LDA gives V4AuAlGe2 (P-6m2) a DOS near E_F (about ±0.2 eV) of 1.004 states/eV per atom.